DFT results

Calculations on a molybdenum dioxydichloride(100) slab (Cmc2_1) with band alignment in G0W0 (on r2SCAN's bands) yield an IP (G0W0) of 9.32 eV and an electron affinity χ of the lowest-energy surface from G_0W_0 of 5.22 eV.
Calculations on the (0001) surface of CaY3BiSi3O13 (P-3) with G₀W₀@r2SCAN, with the vacuum from r2SCAN yield an IP (G0W0) of 7.26 eV and a depth of the G0W0 quasiparticle conduction band edge below the vacuum level of 0.92 eV.
Calculations on a GeAs2O7(001) slab (P2_1) with band alignment in G0W0 (on r2SCAN's bands) yield an IP (G0W0) of 12.00 eV and an electron affinity χ of the lowest-energy surface from G_0W_0 of 6.06 eV.
With band alignment in G0W0 (on r2SCAN's bands), we obtain for an α-PbO2-type germanium oxide(021) slab an IP (G0W0) of 10.19 eV and an electron affinity χ of the lowest-energy surface from G_0W_0 of 5.47 eV.
Calculations on a CdZn4S5(11-20) slab (P3m1) with band alignment in G0W0 (on r2SCAN's bands) yield an IP (G0W0) of 6.88 eV and an electron affinity χ of the lowest-energy surface from G_0W_0 of 4.02 eV.
Calculations on a Bi2Ga4O9(010) slab (Pbam) with band alignment in G0W0 (on r2SCAN's bands) (remark: about 0.8 eV less on a face of like energy; the crystal distorts in a learned potential) yield an IP (G0W0) of 7.34 eV and an electron affinity χ of the lowest-energy surface from G_0W_0 of 2.57 eV.
Calculations on an InNbO3(0001) slab (R-3) with band alignment in G0W0 (on r2SCAN's bands) yield an IP (G0W0) of 4.98 eV and an electron affinity χ of the lowest-energy surface from G_0W_0 of 3.34 eV.
Calculations on a BeAu2O3(OH)F(010) slab (Cmcm) with band alignment in G0W0 (on r2SCAN's bands) yield an IP (G0W0) of 9.63 eV and an electron affinity χ of the lowest-energy surface from G_0W_0 of 6.17 eV.
With band alignment in G0W0 (on r2SCAN's bands), we obtain for a TiO2(HF)·H2O(001) slab (P-1) (remark: about 1.5 eV more on a face of like energy) an IP (G0W0) of 9.53 eV and an electron affinity χ of the lowest-energy surface from G_0W_0 of 4.35 eV.
With band alignment in G0W0 (on r2SCAN's bands), we obtain for the (0001) surface of TlIn2Ga2O6(AsO4) (R-3) an IP (G0W0) of 11.40 eV and an electron affinity χ of the lowest-energy surface from G_0W_0 of 8.49 eV.
With G₀W₀@r2SCAN, with the vacuum from r2SCAN, we obtain for a Bi2Mg4O9(0001) slab (P-3c1) an IP (G0W0) of 7.21 eV and a depth of the G0W0 quasiparticle conduction band edge below the vacuum level of 3.88 eV.
With band alignment in G0W0 (on r2SCAN's bands), we obtain for a CsScSe2(10-14) slab (R-3m) an IP (G0W0) of 5.12 eV and an electron affinity χ of the lowest-energy surface from G_0W_0 of 2.27 eV.
Calculations on a GaPHCl(0001) slab (P-3m1) with band alignment in G0W0 (on r2SCAN's bands) yield an IP (G0W0) of 8.98 eV and an electron affinity χ of the lowest-energy surface from G_0W_0 of 5.33 eV.
Calculations on a Nb4SbO8(PO4)3(001) slab (P-4) with band alignment in G0W0 (on r2SCAN's bands) yield an IP (G0W0) of 10.38 eV and an electron affinity χ of the lowest-energy surface from G_0W_0 of 5.44 eV.
Calculations on an aluminium orthoborate(110) slab (C2/c) with band alignment in G0W0 (on r2SCAN's bands) yield an IP (G0W0) of 9.44 eV and a depth of the G0W0 quasiparticle conduction band edge below the vacuum level of -0.78 eV.
With band alignment in G0W0 (on r2SCAN's bands), we obtain for a CsNaSe2(0001) slab (P6_3/mmc) an IP (G0W0) of 4.38 eV and a depth of the G0W0 quasiparticle conduction band edge below the vacuum level of 1.72 eV.
Calculations on the (001) surface of Cs3Li2SiSe2 (P-42m) with band alignment in G0W0 (on r2SCAN's bands) yield an IP (G0W0) of 2.23 eV and an electron affinity χ of the lowest-energy surface from G_0W_0 of -0.40 eV.
With band alignment in G0W0 (on r2SCAN's bands), we obtain for the (100) surface of Pt4Br7F9 (Pm) (remark: from the mean of two unlike faces) an IP (G0W0) of 8.40 eV and an electron affinity χ of the lowest-energy surface from G_0W_0 of 6.49 eV.
Calculations on the (001) surface of Li6Nb5WOF35 (P1) with band alignment in G0W0 (on r2SCAN's bands) (remark: from the mean of two unlike faces) yield an IP (G0W0) of 11.95 eV and a depth of the G0W0 quasiparticle conduction band edge below the vacuum level of 4.11 eV.
Calculations on a Ga3AlO6(010) slab (Pna2_1) with band alignment in G0W0 (on r2SCAN's bands) yield an IP (G0W0) of 9.65 eV and an electron affinity χ of the lowest-energy surface from G_0W_0 of 3.94 eV.
With band alignment in G0W0 (on r2SCAN's bands), we obtain for a V2O5·3H2O(001) slab (P1) an IP (G0W0) of 10.60 eV and a depth of the G0W0 quasiparticle conduction band edge below the vacuum level of 7.30 eV.
With band alignment in G0W0 (on r2SCAN's bands), we obtain for a BaSr3Mg8N8(101) slab (P2/m) (remark: from the mean of two faces 0.3 eV apart) an IP (G0W0) of 3.82 eV and an electron affinity χ of the lowest-energy surface from G_0W_0 of 0.98 eV.
With G₀W₀@r2SCAN, with the vacuum from r2SCAN, we obtain for a Ra2Ba2O(O2)3(001) slab (P4/nmm) an IP (G0W0) of 4.83 eV and a depth of the G0W0 quasiparticle conduction band edge below the vacuum level of 1.03 eV.
With band alignment in G0W0 (on r2SCAN's bands), we obtain for a Sr2(CN2)F2(0001) slab (P-3m1) an IP (G0W0) of 7.06 eV and a depth of the G0W0 quasiparticle conduction band edge below the vacuum level of 0.63 eV.